Computed values

With harmonic transition-state theory on r2SCAN+rVV10//rev-vdW-DF2, we obtain for the decomposition of surface-bound SiI3OH to surface-bound SiI3 and OH on silicon-terminated tetragonal WSi2(112) (remark: the same calculation in rev-vdW-DF2 missed its lab check on barriers; a lower path, on which other bonds change too, may exist; only an estimate, as no saddle converged; further bonds break past the saddle) a log10 kf(200 °C) in s⁻¹ of 7.6, a log10 kf(300 °C) in s⁻¹ of 8.4, a log10 kf(400 °C) in s⁻¹ of 9.0, a 300 °C reverse rate constant per site at unit coverages, log10(k/s⁻¹) of -4.4 and a log₁₀ of the surface reaction probability per collision from the gas phase at 300 °C of -2.3.
Calculations on the dissociation of adsorbed CH3CC into adsorbed CH2CC and H on Ru(0001) with harmonic transition-state theory on rev-vdW-DF2 (remark: this method missed its lab check on barriers) yield a log10 kf(200 °C) in s⁻¹ of 6.4, a log10 kf(300 °C) in s⁻¹ of 7.6, a log10 kf(400 °C) in s⁻¹ of 8.4 and a 300 °C reverse rate constant per site at unit coverages, log10(k/s⁻¹) of 7.9.
Calculations on the reaction CoCl2* + Si* → CoCl* + SiCl* on Co(0001) with harmonic transition-state theory on optB88-vdW//rev-vdW-DF2 (remark: the same calculation in rev-vdW-DF2 missed its lab check on barriers; the saddle is only one stage's, and another may be higher; DFT didn't follow the whole path) yield a log10(kf/s⁻¹) at 200 °C, per site at unit coverages of 8.8, a log10(kf/s⁻¹) at 300 °C, per site at unit coverages of 9.6, a log10(kf/s⁻¹) at 400 °C, per site at unit coverages of 10.1 and a 300 °C reverse rate constant per site at unit coverages, log10(k/s⁻¹) of 10.2.
With harmonic transition-state theory on rev-vdW-DF2, we obtain for surface decomposition of CHCHCHC* to CCHCHC* + H* on the Si termination of TiSi2(111) in the C54 phase (remark: this method missed its lab check on barriers; the surface itself rearranges) a log10 kf(200 °C) in s⁻¹ of 3.5, a log10 kf(300 °C) in s⁻¹ of 5.3, a log10 kf(400 °C) in s⁻¹ of 6.6 and a 300 °C reverse rate constant per site at unit coverages, log10(k/s⁻¹) of 6.8.